Calculations on BiLa$_{3}$Te$_{6}$ (Cmc2$_{1}$, no. 36) with HSE06 yield a theoretical E$_{g}$ of 1.1 eV.
Calculations on La$_{2}$Mn$_{2}$O$_{7}$Sr (I4mm, no. 107) with r2SCAN+U yield a N(E$_{F}$) of 0.065 per eV per atom.
Calculations on Cu$_{2}$IrS$_{4}$ (Imma, no. 74) with r2SCAN yield a mean atoms-in-molecules (AIM) charge on Cu of 0.69 e, a mean atoms-in-molecules (AIM) charge on Ir of 0.70 e and a mean atoms-in-molecules (AIM) charge on S of -0.52 e.
Calculations on K$_{4}$O$_{12}$PbPu$_{3}$ (Im$\bar{3}$m, no. 229) with r2SCAN yield an elastic shear modulus of 45.6 GPa, a Young's modulus of 119 GPa, a Poisson ratio of 0.30, a calculated density of 6.67 g/cm³, a K of 99.4 GPa and an elastic anisotropy (universal index) of 1.6.